Calculated properties

## B19 CdMg, spin-orbit: if heavy
r²SCAN results
minimum over directions of the phonon-limited resistivity ρ at 300 K (r2SCAN, with SOC correction if any): 5.39 μΩ·cm
r2SCAN electrical resistivity anisotropy ratio (max/min, including any SOC correction): 1.46
electrical resistivity due to phonon scattering at 77 K in the Ziman approximation, using r2SCAN with any correction for spin-orbit interaction: 1.20 μΩ·cm
r2SCAN phonon-limited temperature coefficient of resistivity α at 300 K with any correction for spin-orbit coupling: 0.353 % per K
r2SCAN Drude scattering time τ of electrons at 300 K, including any SOC correction: 16.2 fs
plasma frequency (r2SCAN, with any SOC correction): 6.84 eV

## B6Nb5Ni2Tc in Cm
r²SCAN results
minimum over directions of the phonon-limited resistivity ρ at 300 K (r2SCAN, with SOC correction if any): 58.05 μΩ·cm

## Al3Si2 in Pmma, spin-orbit: if heavy
r²SCAN results
minimum over directions of the phonon-limited resistivity ρ at 300 K (r2SCAN, with SOC correction if any): 6.46 μΩ·cm
r2SCAN electrical resistivity anisotropy ratio (max/min, including any SOC correction): 25.08
electrical resistivity due to phonon scattering at 77 K in the Ziman approximation, using r2SCAN with any correction for spin-orbit interaction: 1.05 μΩ·cm
r2SCAN phonon-limited temperature coefficient of resistivity α at 300 K with any correction for spin-orbit coupling: 0.402 % per K
r2SCAN Drude scattering time τ of electrons at 300 K, including any SOC correction: 13.8 fs
plasma frequency (r2SCAN, with any SOC correction): 5.77 eV

## orthorhombic nickel germanide in Pnma, spin-orbit: if heavy
r²SCAN results
minimum over directions of the phonon-limited resistivity ρ at 300 K (r2SCAN, with SOC correction if any): 9.61 μΩ·cm
r2SCAN electrical resistivity anisotropy ratio (max/min, including any SOC correction): 1.25
electrical resistivity due to phonon scattering at 77 K in the Ziman approximation, using r2SCAN with any correction for spin-orbit interaction: 1.59 μΩ·cm
r2SCAN phonon-limited temperature coefficient of resistivity α at 300 K with any correction for spin-orbit coupling: 0.366 % per K
Drude transport lifetime τtr at T = 300 K: 17.2 fs
unscreened plasma frequency ωp from the r²SCAN functional: 5.12 eV

## Ca3YPd4 in Im-3m, spin-orbit: if heavy
r²SCAN results
minimum over directions of the phonon-limited resistivity ρ at 300 K (r2SCAN, with SOC correction if any): 8.45 μΩ·cm
r2SCAN electrical resistivity anisotropy ratio (max/min, including any SOC correction): 1.00
electrical resistivity due to phonon scattering at 77 K in the Ziman approximation, using r2SCAN with any correction for spin-orbit interaction: 1.79 μΩ·cm
r2SCAN phonon-limited temperature coefficient of resistivity α at 300 K with any correction for spin-orbit coupling: 0.344 % per K
Drude transport lifetime τtr at T = 300 K: 26.2 fs
unscreened plasma frequency ωp from the r²SCAN functional: 4.70 eV

## MoSi2-type PdZr2, spin-orbit: if heavy
r²SCAN results
minimum over directions of the phonon-limited resistivity ρ at 300 K (r2SCAN, with SOC correction if any): 19.67 μΩ·cm
r2SCAN electrical resistivity anisotropy ratio (max/min, including any SOC correction): 1.18
phonon contribution to the electrical resistivity at 77 K (Ziman formula): 3.91 μΩ·cm
r2SCAN phonon-limited temperature coefficient of resistivity α at 300 K with any correction for spin-orbit coupling: 0.351 % per K
r2SCAN Drude scattering time τ of electrons at 300 K, including any SOC correction: 11.3 fs
plasma frequency (r2SCAN, with any SOC correction): 4.58 eV

## Al4Ga3 in R-3m, spin-orbit: if heavy
r²SCAN results
minimum over directions of the phonon-limited resistivity ρ at 300 K (r2SCAN, with SOC correction if any): 6.80 μΩ·cm
r2SCAN electrical resistivity anisotropy ratio (max/min, including any SOC correction): 1.08
electrical resistivity due to phonon scattering at 77 K in the Ziman approximation, using r2SCAN with any correction for spin-orbit interaction: 1.11 μΩ·cm
r2SCAN phonon-limited temperature coefficient of resistivity α at 300 K with any correction for spin-orbit coupling: 0.366 % per K
r2SCAN Drude scattering time τ of electrons at 300 K, including any SOC correction: 7.3 fs
plasma frequency (r2SCAN, with any SOC correction): 9.79 eV

## ε1-copper germanide, spin-orbit: if heavy
r²SCAN results
minimum over directions of the phonon-limited resistivity ρ at 300 K (r2SCAN, with SOC correction if any): 6.17 μΩ·cm
r2SCAN electrical resistivity anisotropy ratio (max/min, including any SOC correction): 1.50
electrical resistivity due to phonon scattering at 77 K in the Ziman approximation, using r2SCAN with any correction for spin-orbit interaction: 1.25 μΩ·cm
r2SCAN phonon-limited temperature coefficient of resistivity α at 300 K with any correction for spin-orbit coupling: 0.356 % per K
r2SCAN Drude scattering time τ of electrons at 300 K, including any SOC correction: 13.2 fs
plasma frequency (r2SCAN, with any SOC correction): 7.06 eV

## Be5Si3Ti4 in P2/m, spin-orbit: if heavy
r²SCAN results
minimum over directions of the phonon-limited resistivity ρ at 300 K (r2SCAN, with SOC correction if any): 14.43 μΩ·cm
r2SCAN electrical resistivity anisotropy ratio (max/min, including any SOC correction): 2.03
electrical resistivity due to phonon scattering at 77 K in the Ziman approximation, using r2SCAN with any correction for spin-orbit interaction: 0.92 μΩ·cm
phonon-limited TCR at 300 K: 0.453 % per K
r2SCAN Drude scattering time τ of electrons at 300 K, including any SOC correction: 33.7 fs
plasma frequency (r2SCAN, with any SOC correction): 2.75 eV

## Ge2N10Sc3Ti4 in P-3m1, spin-orbit: if heavy
r²SCAN results
minimum over directions of the phonon-limited resistivity ρ at 300 K (r2SCAN, with SOC correction if any): 26.16 μΩ·cm
r2SCAN electrical resistivity anisotropy ratio (max/min, including any SOC correction): 306.10
electrical resistivity due to phonon scattering at 77 K in the Ziman approximation, using r2SCAN with any correction for spin-orbit interaction: 2.13 μΩ·cm
phonon-limited TCR at 300 K: 0.483 % per K
r2SCAN Drude scattering time τ of electrons at 300 K, including any SOC correction: 9.5 fs
plasma frequency (r2SCAN, with any SOC correction): 3.63 eV

## CoGe (cobalt monogermanide) in P-62m, spin-orbit: if heavy
r²SCAN results
minimum over directions of the phonon-limited resistivity ρ at 300 K (r2SCAN, with SOC correction if any): 2.33 μΩ·cm
r2SCAN electrical resistivity anisotropy ratio (max/min, including any SOC correction): 23.16
electrical resistivity due to phonon scattering at 77 K in the Ziman approximation, using r2SCAN with any correction for spin-orbit interaction: 0.90 μΩ·cm
r2SCAN phonon-limited temperature coefficient of resistivity α at 300 K with any correction for spin-orbit coupling: 0.371 % per K
r2SCAN Drude scattering time τ of electrons at 300 K, including any SOC correction: 30.2 fs
plasma frequency (r2SCAN, with any SOC correction): 5.01 eV

## CuAl4 in I4/m, spin-orbit: if heavy
r²SCAN results
minimum over directions of the phonon-limited resistivity ρ at 300 K (r2SCAN, with SOC correction if any): 4.07 μΩ·cm
r2SCAN electrical resistivity anisotropy ratio (max/min, including any SOC correction): 1.20
electrical resistivity due to phonon scattering at 77 K in the Ziman approximation, using r2SCAN with any correction for spin-orbit interaction: 0.63 μΩ·cm
r2SCAN phonon-limited temperature coefficient of resistivity α at 300 K with any correction for spin-orbit coupling: 0.380 % per K
r2SCAN Drude scattering time τ of electrons at 300 K, including any SOC correction: 10.8 fs
plasma frequency (r2SCAN, with any SOC correction): 9.96 eV

## AsCV2 MAX phase, spin-orbit: if heavy
r²SCAN results
minimum over directions of the phonon-limited resistivity ρ at 300 K (r2SCAN, with SOC correction if any): 22.08 μΩ·cm
r2SCAN electrical resistivity anisotropy ratio (max/min, including any SOC correction): 1.58
phonon contribution to the electrical resistivity at 77 K (Ziman formula): 2.05 μΩ·cm
r2SCAN phonon-limited temperature coefficient of resistivity α at 300 K with any correction for spin-orbit coupling: 0.439 % per K
r2SCAN Drude scattering time τ of electrons at 300 K, including any SOC correction: 10.0 fs
plasma frequency (r2SCAN, with any SOC correction): 4.10 eV

## γ-MoC in P-6m2, spin-orbit: if heavy
r²SCAN results
minimum over directions of the phonon-limited resistivity ρ at 300 K (r2SCAN, with SOC correction if any): 7.78 μΩ·cm
r2SCAN electrical resistivity anisotropy ratio (max/min, including any SOC correction): 1.30
electrical resistivity due to phonon scattering at 77 K in the Ziman approximation, using r2SCAN with any correction for spin-orbit interaction: 0.33 μΩ·cm
r2SCAN phonon-limited temperature coefficient of resistivity α at 300 K with any correction for spin-orbit coupling: 0.543 % per K
r2SCAN Drude scattering time τ of electrons at 300 K, including any SOC correction: 33.4 fs
plasma frequency (r2SCAN, with any SOC correction): 4.17 eV

## As2Ni3Se in P63/mmc, spin-orbit: if heavy
r²SCAN results
minimum over directions of the phonon-limited resistivity ρ at 300 K (r2SCAN, with SOC correction if any): 20.04 μΩ·cm
r2SCAN electrical resistivity anisotropy ratio (max/min, including any SOC correction): 1.08
electrical resistivity due to phonon scattering at 77 K in the Ziman approximation, using r2SCAN with any correction for spin-orbit interaction: 3.59 μΩ·cm
r2SCAN phonon-limited temperature coefficient of resistivity α at 300 K with any correction for spin-orbit coupling: 0.357 % per K
r2SCAN Drude scattering time τ of electrons at 300 K, including any SOC correction: 7.2 fs
plasma frequency (r2SCAN, with any SOC correction): 5.67 eV

## NSiTi2 in P63/mmc, spin-orbit: if heavy
r²SCAN results
minimum over directions of the phonon-limited resistivity ρ at 300 K (r2SCAN, with SOC correction if any): 9.59 μΩ·cm
r2SCAN electrical resistivity anisotropy ratio (max/min, including any SOC correction): 4.52
electrical resistivity due to phonon scattering at 77 K in the Ziman approximation, using r2SCAN with any correction for spin-orbit interaction: 1.14 μΩ·cm
r2SCAN phonon-limited temperature coefficient of resistivity α at 300 K with any correction for spin-orbit coupling: 0.434 % per K
Drude transport lifetime τtr at T = 300 K: 15.5 fs
unscreened plasma frequency ωp from the r²SCAN functional: 4.94 eV

## BSe2Zr3 in P63/mmc, spin-orbit: if heavy
r²SCAN results
minimum over directions of the phonon-limited resistivity ρ at 300 K (r2SCAN, with SOC correction if any): 18.36 μΩ·cm
r2SCAN electrical resistivity anisotropy ratio (max/min, including any SOC correction): 5.48
electrical resistivity due to phonon scattering at 77 K in the Ziman approximation, using r2SCAN with any correction for spin-orbit interaction: 2.75 μΩ·cm
r2SCAN phonon-limited temperature coefficient of resistivity α at 300 K with any correction for spin-orbit coupling: 0.413 % per K
r2SCAN Drude scattering time τ of electrons at 300 K, including any SOC correction: 16.7 fs
plasma frequency (r2SCAN, with any SOC correction): 3.40 eV

## B4CTi3 in R-3m, spin-orbit: if heavy
r²SCAN results
minimum over directions of the phonon-limited resistivity ρ at 300 K (r2SCAN, with SOC correction if any): 6.53 μΩ·cm
r2SCAN electrical resistivity anisotropy ratio (max/min, including any SOC correction): 1.09
electrical resistivity due to phonon scattering at 77 K in the Ziman approximation, using r2SCAN with any correction for spin-orbit interaction: 0.17 μΩ·cm
r2SCAN phonon-limited temperature coefficient of resistivity α at 300 K with any correction for spin-orbit coupling: 0.556 % per K
r2SCAN Drude scattering time τ of electrons at 300 K, including any SOC correction: 52.8 fs
plasma frequency (r2SCAN, with any SOC correction): 3.71 eV

## Mg2N in R-3m, spin-orbit: if heavy
r²SCAN results
minimum over directions of the phonon-limited resistivity ρ at 300 K (r2SCAN, with SOC correction if any): 21.86 μΩ·cm
r2SCAN electrical resistivity anisotropy ratio (max/min, including any SOC correction): 1.38
electrical resistivity due to phonon scattering at 77 K in the Ziman approximation, using r2SCAN with any correction for spin-orbit interaction: 2.60 μΩ·cm
r2SCAN phonon-limited temperature coefficient of resistivity α at 300 K with any correction for spin-orbit coupling: 0.404 % per K
Drude transport lifetime τtr at T = 300 K: 11.1 fs
unscreened plasma frequency ωp from the r²SCAN functional: 4.29 eV

## AlCu6Zn2 in Cmmm
r²SCAN results
minimum over directions of the phonon-limited resistivity ρ at 300 K (r2SCAN, with SOC correction if any): 4.08 μΩ·cm

## ScZr4N5 in I4/m
r²SCAN results
minimum over directions of the phonon-limited resistivity ρ at 300 K (r2SCAN, with SOC correction if any): 13.05 μΩ·cm

## Sc2B3O in R-3m, spin-orbit: if heavy
r²SCAN results
minimum over directions of the phonon-limited resistivity ρ at 300 K (r2SCAN, with SOC correction if any): 17.68 μΩ·cm
r2SCAN electrical resistivity anisotropy ratio (max/min, including any SOC correction): 36.33
electrical resistivity due to phonon scattering at 77 K in the Ziman approximation, using r2SCAN with any correction for spin-orbit interaction: 1.18 μΩ·cm
phonon-limited TCR at 300 K: 0.514 % per K
r2SCAN Drude scattering time τ of electrons at 300 K, including any SOC correction: 16.2 fs
plasma frequency (r2SCAN, with any SOC correction): 3.39 eV

## N2ScTi in I41/amd, spin-orbit: if heavy
r²SCAN results
minimum over directions of the phonon-limited resistivity ρ at 300 K (r2SCAN, with SOC correction if any): 21.47 μΩ·cm
r2SCAN electrical resistivity anisotropy ratio (max/min, including any SOC correction): 1.29
electrical resistivity due to phonon scattering at 77 K in the Ziman approximation, using r2SCAN with any correction for spin-orbit interaction: 1.57 μΩ·cm
phonon-limited TCR at 300 K: 0.453 % per K
r2SCAN Drude scattering time τ of electrons at 300 K, including any SOC correction: 7.0 fs
plasma frequency (r2SCAN, with any SOC correction): 5.48 eV

## RuYZr in Pnma, spin-orbit: if heavy
r²SCAN results
minimum over directions of the phonon-limited resistivity ρ at 300 K (r2SCAN, with SOC correction if any): 59.33 μΩ·cm
r2SCAN electrical resistivity anisotropy ratio (max/min, including any SOC correction): 3.13
electrical resistivity due to phonon scattering at 77 K in the Ziman approximation, using r2SCAN with any correction for spin-orbit interaction: 18.78 μΩ·cm
r2SCAN phonon-limited temperature coefficient of resistivity α at 300 K with any correction for spin-orbit coupling: 0.347 % per K
r2SCAN Drude scattering time τ of electrons at 300 K, including any SOC correction: 6.3 fs
plasma frequency (r2SCAN, with any SOC correction): 2.88 eV

## Na4OPd2 in Pmma
r²SCAN results
minimum over directions of the phonon-limited resistivity ρ at 300 K (r2SCAN, with SOC correction if any): 7.83 μΩ·cm

## Zr7N8 in Fm-3m, spin-orbit: if heavy
r²SCAN results
minimum over directions of the phonon-limited resistivity ρ at 300 K (r2SCAN, with SOC correction if any): 19.62 μΩ·cm
r2SCAN electrical resistivity anisotropy ratio (max/min, including any SOC correction): 1.00
electrical resistivity due to phonon scattering at 77 K in the Ziman approximation, using r2SCAN with any correction for spin-orbit interaction: 1.54 μΩ·cm
r2SCAN phonon-limited temperature coefficient of resistivity α at 300 K with any correction for spin-orbit coupling: 0.448 % per K
r2SCAN Drude scattering time τ of electrons at 300 K, including any SOC correction: 7.1 fs
plasma frequency (r2SCAN, with any SOC correction): 5.92 eV

## ThCr2Si2-type Co2ScSi2, spin-orbit: if heavy
r²SCAN results
minimum over directions of the phonon-limited resistivity ρ at 300 K (r2SCAN, with SOC correction if any): 9.02 μΩ·cm
r2SCAN electrical resistivity anisotropy ratio (max/min, including any SOC correction): 2.08
electrical resistivity due to phonon scattering at 77 K in the Ziman approximation, using r2SCAN with any correction for spin-orbit interaction: 1.38 μΩ·cm
r2SCAN phonon-limited temperature coefficient of resistivity α at 300 K with any correction for spin-orbit coupling: 0.402 % per K
r2SCAN Drude scattering time τ of electrons at 300 K, including any SOC correction: 20.6 fs
plasma frequency (r2SCAN, with any SOC correction): 4.15 eV

## AsP3Zr4 in P-6m2, spin-orbit: if heavy
r²SCAN results
minimum over directions of the phonon-limited resistivity ρ at 300 K (r2SCAN, with SOC correction if any): 24.48 μΩ·cm
r2SCAN electrical resistivity anisotropy ratio (max/min, including any SOC correction): 1.88
phonon contribution to the electrical resistivity at 77 K (Ziman formula): 3.54 μΩ·cm
r2SCAN phonon-limited temperature coefficient of resistivity α at 300 K with any correction for spin-orbit coupling: 0.383 % per K
r2SCAN Drude scattering time τ of electrons at 300 K, including any SOC correction: 18.5 fs
plasma frequency (r2SCAN, with any SOC correction): 3.02 eV

## Cu2GaZn2 in P3m1, spin-orbit: if heavy
r²SCAN results
minimum over directions of the phonon-limited resistivity ρ at 300 K (r2SCAN, with SOC correction if any): 5.57 μΩ·cm
r2SCAN electrical resistivity anisotropy ratio (max/min, including any SOC correction): 1.30
electrical resistivity due to phonon scattering at 77 K in the Ziman approximation, using r2SCAN with any correction for spin-orbit interaction: 1.05 μΩ·cm
r2SCAN phonon-limited temperature coefficient of resistivity α at 300 K with any correction for spin-orbit coupling: 0.355 % per K
r2SCAN Drude scattering time τ of electrons at 300 K, including any SOC correction: 15.1 fs
plasma frequency (r2SCAN, with any SOC correction): 7.34 eV

## La4OZn2 in I4/mmm
r²SCAN results
minimum over directions of the phonon-limited resistivity ρ at 300 K (r2SCAN, with SOC correction if any): 50.82 μΩ·cm

## ScGe2 (scandium digermanide) in Cmcm, spin-orbit: if heavy
r²SCAN results
minimum over directions of the phonon-limited resistivity ρ at 300 K (r2SCAN, with SOC correction if any): 13.58 μΩ·cm
r2SCAN electrical resistivity anisotropy ratio (max/min, including any SOC correction): 2.43
electrical resistivity due to phonon scattering at 77 K in the Ziman approximation, using r2SCAN with any correction for spin-orbit interaction: 2.95 μΩ·cm
r2SCAN phonon-limited temperature coefficient of resistivity α at 300 K with any correction for spin-orbit coupling: 0.363 % per K
r2SCAN Drude scattering time τ of electrons at 300 K, including any SOC correction: 8.1 fs
plasma frequency (r2SCAN, with any SOC correction): 5.58 eV

## Ni2GaAl2 in P-3m1, spin-orbit: if heavy
r²SCAN results
minimum over directions of the phonon-limited resistivity ρ at 300 K (r2SCAN, with SOC correction if any): 4.85 μΩ·cm
r2SCAN electrical resistivity anisotropy ratio (max/min, including any SOC correction): 1.68
electrical resistivity due to phonon scattering at 77 K in the Ziman approximation, using r2SCAN with any correction for spin-orbit interaction: 0.57 μΩ·cm
r2SCAN phonon-limited temperature coefficient of resistivity α at 300 K with any correction for spin-orbit coupling: 0.394 % per K
r2SCAN Drude scattering time τ of electrons at 300 K, including any SOC correction: 29.5 fs
plasma frequency (r2SCAN, with any SOC correction): 5.44 eV